Calculated properties

clean monoclinic HfO2(-111), ordered monolayer of the sulfonic acid C8H18O3S (R-SO3H → RSO3* + H*, R = octyl, H* on a surface anion), 4.58 molecules per nm², 2 per cell by rev-vdW-DF2 => number of gauche bonds in the tails 0 per cell, mean number of bonds to the surface 1.5 per molecule, mean bond length from the molecule's O to the surface's Hf 2.18 Å
initially clean Si(100)-p(2×2) (asymmetric dimers) with 5.1 Cl/nm² added, recoil ejection of SiCl from the surface, kick along the outward normal to the group SiCl as a whole, which has 3 Si-Si bonds to the surface and whose Si lies 1.94 Å below the highest atom, 1.18 nm² cell at 0 K, one trajectory after a recoil of 9.406 eV by r²SCAN molecular dynamics => greatest force pulling the SiCl back 4.67 eV/Å, rise of the SiCl at the greatest force 1.09 Å, angle of its flight from the normal (as the SiCl comes clear) 24 degrees, kinetic energy of its lateral motion (as the SiCl comes clear) 0.13 eV, kinetic energy of its rotation and vibration (as the SiCl comes clear) 0.55 eV, kinetic energy of the slab (as the SiCl comes clear) 0.91 eV
single fluorine atom substituted into the molybdenum lattice 0.7 Å beneath the (111) face, F relaxes off the site by BEEF-vdW on rescaled rev-vdW-DF2 geometries (remark: the same calculation in rev-vdW-DF2 missed its lab check on pure metals) => substitution energy (F taken from gaseous HF minus ½ H2, Mo returned to solid Mo) -0.13 eV, segregation energy (from the like site 5.2 Å deep, negative if this site is favored) -4.05 eV
clean m-ZrO2(-111), F atom (in F5W; bonded to W, and to Zr of the surface; F-W 2.06 Å, F-surface Zr 2.19 Å) of reacted WF6 (split into F5W (on O and Zr) and F (on Zr)), coverage 0.75 per nm² by r²SCAN on r²SCAN+rVV10 geometries (remark: other products may be lower) => Bader charge of F (ground state) -0.70 e, Bader charge of F (with the core hole, counting its charge) -0.01 e, adsorbate's gain of Bader electrons with the core hole (which overstates the charge transfer) 0.27
Ru2B3 (P63/mmc), averaged over orientations, single crystal with fully diffuse surfaces by r²SCAN + a Boltzmann size-effect model (remark: not checked against measurements; its bulk resistivity comes from a calculation that missed its lab check) => thin-film resistivity at 295 K (5 nm thick) 20.6 μΩ cm, thin-film resistivity at 295 K (10 nm thick) 13.5 μΩ cm, thin-film resistivity at 295 K (20 nm thick) 9.56 μΩ cm, thin-film resistivity at 295 K (50 nm thick) 7.06 μΩ cm
Σ3 [1-10] asymmetric tilt grain boundary with (22-1)/(001) boundary planes in fcc Al by r2SCAN => radius of the largest interstitial hole, to the nearest nucleus 2.12 Å
gaseous SiF2(OSiH3), name: difluoro(siloxo)silicon by r²SCAN-D4//ωB97X-D3(BJ) (remark: not checked against measurements) => vertical ionization energy 9.59 eV, adiabatic ionization energy 8.03 eV, vertical electron affinity 1.18 eV, adiabatic electron affinity 2.04 eV, anion vertical detachment energy 3.01 eV
gas-phase reaction Li(OEt) → Li(OH) + C2H4 by ωB97M(2)//PBE0-D3(BJ) (remark: not checked against measurements) => activation enthalpy at 298 K (one step) 244.4 kJ/mol
dried a-SiO2 with strained, exposed Si sites and 1.4 free OH/nm², GeH4 adsorbed, 1.45 nm² cell, gas at 10 Pa by transition-state theory on ωB97M-V//r²SCAN+rVV10 (remark: not checked against measurements; one patch of a glass that a learned potential made; the slab has a lower form) => log10 of the equilibrium fractional coverage by the intact molecule, ignoring reactions (250 °C) -7.4
freestanding (001)-oriented HfO2 thin film 6 cation layers thick, cut from the ferroelectric orthorhombic Pca2_1 phase, polar axis c, 1×2 cell, with 2 × (OH⁻ added on the positive face and H⁺ added on the negative face), doped with 2 In for Hf and 1 O vacancy per 52 Å² cell, dopants in the outermost cation layer at the polarization's negative face by one-shot HSE06 on r²SCAN+rVV10 orbitals and geometries (remark: the same calculation in r2SCAN+rVV10 missed its lab check) => segregation energy from the film's middle (negative if favorable) -0.309 eV per In
polar o-phase ZrO2 with Ce on 12.5% of cation sites, the dopants occupying neighbouring cation planes one after another, perpendicular to the Pca2_1 c axis, stress-free, Zr28Ce4O64 cell, uniform polarization reversal with the polar and spacer layers swapping roles by PBEsol (remark: not checked against measurements) => switching barrier 14.8 meV per formula unit, energy of the reversed state relative to the start, with the dopants left in place 0.0 meV per formula unit, spontaneous polarization (half the charge switched along c) 47.1 μC/cm²
gaseous HfCl(NMe2)2, name: chlorobis(dimethylamido)hafnium by binary-encounter-Bethe (BEB) theory on Hartree-Fock orbitals with an ωB97M-V threshold (remark: not checked against measurements; Hartree-Fock's electronic state may differ from DFT's) => electron-impact ionization rate coefficient (Maxwellian electrons, kT = 2 eV) 1.4e-15 m³/s, electron-impact ionization rate coefficient (Maxwellian electrons, kT = 3 eV) 7.3e-15 m³/s, electron-impact ionization rate coefficient (Maxwellian electrons, kT = 5 eV) 3.7e-14 m³/s, electron-impact ionization rate coefficient (Maxwellian electrons, kT = 10 eV) 1.7e-13 m³/s
CuAl (C2/m), V_Cu, the 4i Cu site whose nearest neighbor is Al at 2.49 Å, cell with β = 125° by r²SCAN + defect scattering theory (remark: not checked against measurements) => residual resistivity in the dilute limit (averaged over directions) 2.86 μΩ cm per at.%, residual resistivity in the dilute limit (along a) 3.20 μΩ cm per at.%, residual resistivity in the dilute limit (along b) 2.57 μΩ cm per at.%, residual resistivity in the dilute limit (along c) 2.57 μΩ cm per at.%
aqueous-phase HF attack cleaving the Si–O linkage of a SiF3-OB(OH)2 cluster representing borosilicate glass, 3 further explicit waters, etchant at 1 mol/L, associative path by DLPNO-CCSD(T)/CBS//B3LYP-D4 plus ωB97M-V/SMD solvation (remark: this method missed its lab check) => Gibbs energy of the fourth transition state relative to the separated reactants (Si-O breaks, 25 °C) 15.9 kJ/mol, Gibbs energy of the product complex relative to the separated reactants (25 °C) -5.7 kJ/mol
rutile SnO2, Gd_Sn by DD-RSH-CAM (remark: a lower state may be missing; this method missed its lab check on levels) => zero phonon line (electron capture at charge 0) 2.36 eV, relaxation energy (electron capture at charge 0) 1.36 eV, mean phonon energy (electron capture at charge 0) 46 meV, lower bound on the Huang Rhys factor (electron capture at charge 0) 29.3, classical barrier to nonradiative capture (electron capture at charge 0) 0.19 eV, emission peak if radiative (electron capture at charge 0) 1.00 eV
clean (100)-oriented TiN surface, bis(ethylbenzene)molybdenum adsorbed on a full inhibitor layer of bis(dimethylamino)dimethylsilane (bound by SiMe2(NMe2)2 → SiC4H12N* + C2H6N*; 1.1 per nm²), less one molecule per cell,, 1.78 nm² cell by optB88-vdW//r²SCAN+rVV10 (remark: not checked against measurements; a structure isn't fully relaxed) => molecular adsorption energy (negative if bound) -0.97 eV